First-principles data

At the r²SCAN ΔSCF on r²SCAN+rVV10 geometries level, a surface O atom (bonded to Si, and to Ga of the adsorbate; 0.3 Å below the adsorbate-free surface's top heavy atom) beside the adsorbed product of the step Ga-O-H* + Hf(NMe2)4 → Ga-O-Hf(NMe2)3* + HNMe2 (earlier: GaMe3 binds at O-H and loses Me as CH4, then H2O replaces the grafted group's Me with OH, releasing CH4 (twice)) on α-cristobalite SiO2(101) with 4.9 single silanols per nm² (coverage 0.61 per nm²) (remark: its lab check passed, but had no case like this; the product may have lower forms) shows an O 1s binding energy (referenced to the vacuum level of the adsorbate-free surface, calibrated to one measured line) of 536.88 eV, a XPS chemical shift of O 1s from the substrate component of -1.10 eV, an O 1s BE shift from the substrate line (initial-state part only) of -0.64 eV and a screening component of the substrate-referenced oxygen 1s binding-energy shift of -0.46 eV.
At the PBEsol level, polar orthorhombic (Pca21) ZrO2 with Y on 6.25% of the cation sites and compensating vacancies on 1.56% of the O sites ((111) film at +2% biaxial strain, one quasi-random Zr30Y2O63 cell, single domain, axis 1 the long one and 3 along the polarization as counted from fluorite) (remark: not checked against measurements) shows an elastic constant C11 of 280 GPa, an elastic constant C22 of 348 GPa, an elastic constant C33 of 349 GPa, an elastic constant C23 of 111 GPa, an elastic constant C13 of 82 GPa and an elastic constant C12 of 104 GPa.
At the DD-PBE0 on r²SCAN geometries level, an additional ruthenium atom in the amorphous Nb2O5 matrix (most stable site in each amorphous cell, cell-averaged) (remark: not checked against measurements; a learned potential made the glass; charge or spin leaves the guest in some cells; an electronic state is unsure) shows a transition level ε(2+/1+) measured from the VBM of 3.47 eV and a transition level ε(1+/0) measured from the VBM of 3.57 eV.
According to r²SCAN ΔSCF on HSE06 geometries, an O atom (bonded to 2 Si at 1.62 to 1.64 Å with an angle of 131°; 3.9 Å from the defect's centre; 1.7 Å into the Si from the interface) at a regular Si-Si bond with added H (charge 0; spin moment 1 μB; 0.5 Å into the Si from the interface) in a stack of structural model 3 of SiO2 on (001)-oriented Si (remark: atoms' shifts narrowly missed their lab check; one small model of the interface; the mean of any spin-split line; the passivant doesn't stay bonded at the defect; the named bond stays whole, and another breaks; includes this model's interface dipole) has an O 1s BE shift (reference: mean peak position inside the amorphous SiO2, defect absent) of -1.58 eV.
According to rev-vdW-DF2//r²SCAN+rVV10, N2O adsorbed on Si0.5Ge0.5(100), with OH on each dimer's Si and H on its Ge, on alternate sides of the row (coverage 0.82 per nm², reacted: split into N2 (unbound) and O (on Si), 1 N-O bond opened) (remark: not checked against measurements; one random arrangement of the alloy; other products may be lower) has a reactive adsorption energy E_ads vs. gas-phase adsorbate (more negative = stronger binding) of -4.18 eV.
According to r²SCAN+rVV10, a free-standing (-101) film of 8 cation layers cut from monoclinic (P21/c) ZrO2 (with 1 × (O replaced by NH) on each face per 35 Å² cell) (remark: not checked against measurements; sensitive to the arrangement of H; the k-mesh can miss a band edge) has a mean electron affinity χ of the two faces, referenced to the bulk conduction band minimum of 2.18 eV.
Experiment gives TaN (phase not stated) a formation enthalpy of -58.2 kcal/mol (298 K). According to r²SCAN, tantalum nitride (space group P-62m, no. 189) has a formation energy from the elements of -1.4 eV atom⁻¹.
According to r²SCAN with HSE06 band edges, a phosphorus atom occupying a hafnium lattice site (P_Hf) in hafnium silicate (space group I41/amd, no. 141) (using elemental reference phases for the atomic chemical potentials) (remark: not checked against measurements) has a defect formation energy E^f for a mid-gap Fermi level of 10.10 eV and an energetically most favorable charge state, Fermi level halfway between VBM and CBM of -1 e.
According to scalar-relativistic r²SCAN, an isolated pair of neutral Y and Bi atoms (lowest electronic state found, relative to the separate atoms) (remark: not checked against measurements; lacks spin-orbit coupling, which matters here) has an interaction potential at an internuclear distance of 1.1 Å of 197.7 eV, an interaction potential at an internuclear distance of 1.2 Å of 134.0 eV, an interaction potential at an internuclear distance of 1.3 Å of 92.10 eV, an interaction potential at an internuclear distance of 1.4 Å of 63.35 eV, an interaction potential at an internuclear distance of 1.5 Å of 43.56 eV and an interaction potential at an internuclear distance of 1.6 Å of 29.92 eV.
At the r²SCAN+rVV10 level, a free-standing wurtzite (P6_3mc) GaN(0001) slab with 4 cation layers (bare, faces named by its polarization as cut) (remark: not checked against measurements; the film left that phase as it relaxed, and what it became depends on the search) shows a surface excess stress per side of the slab, parallel to the 3.19 Å cell axis (negative if compressive) of -8.34 N/m, a half the slab's total excess 2D stress perpendicular to the 3.19 Å lattice vector (tensile positive) of -8.35 N/m and a magnitude of the shear component of the excess stress per face along the 3.19 Å axis of 0.01 N/m.
According to ωB97M-V on a saddle from the learned potential OrbMol-v2, the gas-phase oxidative addition Ir(EtCp) + CH4 → IrH(EtCp)(CH3) (remark: not checked against measurements; DFT didn't confirm this saddle; strong spin-orbit coupling is left out) has a transition-state electronic energy relative to the separated reactants (triplet path, step 1 of 2) of -5.1 kJ/mol.
According to r²SCAN on HSE06 geometries, Cr on Si's site in 4H-SiC (space group P63mc) (4H polytype, charge -1, spin 3/2, on the quasi-cubic site of Si, about Cs symmetry, nucleus: Si with 4 C at 1.85 to 1.89 Å, 3.08 Å from the atom with the most spin, mean of 4 alike) has a spin-up minus spin-down electron count in the atom's Voronoi cell of 0.023 electrons.
At the r²SCAN + T-matrix and Boltzmann transport level, Ti on Al's site in wurtzite AlN (space group P63mc) (neutral, 1 unpaired electron, 1e20 defects/cm³) (remark: this method missed its lab check; leaves out scattering by the defect's spin or reorientation) shows an average inverse phonon lifetime due to defects at 2 THz of 0.84 ns⁻¹, an average inverse phonon lifetime due to defects at 3 THz of 7.9 ns⁻¹, an average inverse phonon lifetime due to defects at 4 THz of 120 ns⁻¹, an average inverse phonon lifetime due to defects at 6 THz of 110 ns⁻¹, an average inverse phonon lifetime due to defects at 8 THz of 78 ns⁻¹ and an average inverse phonon lifetime due to defects at 12 THz of 63 ns⁻¹.
At the r²SCAN-D4//ωB97X-D3(BJ) level, the gas-phase ion-pair formation e⁻ + SiH2=NH → SiHNH⁺ (rearranged) + H⁻ + e⁻ (parent molecule: silanimine) (remark: not checked against measurements) shows a thermochemical onset at 0 K of 8.92 eV.
At the r²SCAN level, the F-for-O substitution in amorphous In-Ga oxide with 1 In to every 5 Ga (O site originally coordinated by three Ga atoms at 1.83, 1.95 and 1.95 Å) (remark: a learned potential made the glass; not checked against measurements; one site in one model; in a larger cell the conduction band may take its electrons) shows a transition level ε(1+/1−) measured down from the CBM of -0.72 eV.
At the B2GP-PLYP-D3(BJ)//ωB97X-D3(BJ) level, gaseous Sn(allyl)2 (name: bis(allyl)tin) (remark: not checked against measurements) shows a vertical ionization energy of 7.65 eV, an IE_ad (rearranged cation structure) of 7.14 eV, an adiabatic electron affinity (rearranged anion) of 0.70 eV and a vertical electron detachment energy of the rearranged anion of 1.17 eV.